{"compound": "an O vacancy with added 2 H near the interface of amorphous Al2O3 on amorphous InGa3Zn2O8", "system": "1.2 Å into the amorphous Al2O3 from interface 1", "method": "HISS", "remark": "one site in one model; a metastable level in HSE06; the glass itself may hold the carrier; includes a wider rearrangement of the stack; the same calculation in HSE06 missed its lab check", "Fermi level above the amorphous InGa3Zn2O8 VBM at which charge states +1 and 0 have equal formation energy [eV]": 3.24}
{"compound": "an O vacancy with 2 N in place of 2 O beside it near the interface of amorphous HfO2 on amorphous InGa3Zn2O8", "system": "0.7 Å into the amorphous InGa3Zn2O8 from interface 1", "method": "HSE06 hybrid DFT", "remark": "one site in one model; a metastable level; the glass itself may hold the carrier; this method missed its lab check", "Fermi level above the amorphous InGa3Zn2O8 VBM at which charge states -1 and -2 have equal formation energy [eV]": 2.81}